Simulation summary

hexagonal aluminum nitride (space group P6_3mc), wurtzite phase, under pure shear stress on the (10-10) plane in the [0001] direction / r2SCAN (remark: past the first instability in r2SCAN) / minimum Al–N distance at maximum stress among atoms that are neighbors in the unstrained crystal 1.84 angstrom / longest Al-N distance at maximum stress among pairs that are neighbours in the undeformed lattice 2.04 angstrom